compound & space group & method & remark & energy of mixing from Li2CdSiO4 and Na2CdSiO4 in the Pmm2 structure [meV/atom] \\
\hline
NaLiCdSiO$_4$ & Pmm2 & GGA-PBE & doubtful: it includes the strain energy of another functional's geometry & -6.138 \\